La4NiSb5 [P1]
functional: r2SCAN+rVV10
site magnetic moment (max.): 0.60 μB
spontaneous magnetization: 0.00 T
spin polarization ratio at the Fermi energy (absolute value): 0.00 %
energy gain of the FM state over the most stable alternative spin configuration: -6 meV per magnetic atom